Computed values

| Formula | Space group | Theory | Result |
|---|---|---|---|
| tetragonal In4SbTe3 | I4/mmm, tetragonal | r2SCAN+rVV10 | ratio of the second-greatest to the greatest of the three principal plasma energies 1; share of sunlight that a flat surface absorbs 41 %; plasmonic quality −ε1/ε2 at 300 nm 0.69 |
| orthorhombic Ca3CdO4 | Cmmm, orthorhombic | r2SCANh | magnetic moment 0.00 μB per atom |
| SrIn2Bi2 | P63/mmc | r2SCAN+rVV10 | bulk modulus 37 GPa |
| trigonal SrNi2F6 | P-31m, trigonal | r2SCAN | volume 13.8 Å³ per atom |